First-principles data

MnTe [P4<sub>2</sub>/mnm] by DFT-HSE06 (remark: not the ground state) → computed energy gap 1.98 eV; vs experiment: MnTe (NiAs type, P63/mmc): optical gap = 1.3 eV (bulk, p-d transition)